Simulation summary

- monoclinic HfO₂ (P2₁/c, #14), Te_O center, at the O site with 4 Hf neighbors (average distance 2.20 Å), spin moment 0 μB in the +6 charge state and 1 μB in the +5 charge state: r2SCAN (remark: it has rearranged away from the named sites; one charge is never the lowest (negative U); an unsure charge correction; the host also self-traps holes; such energies were too low in their lab check) vertical photoionization energy (hole release from charge +6) 2.88 eV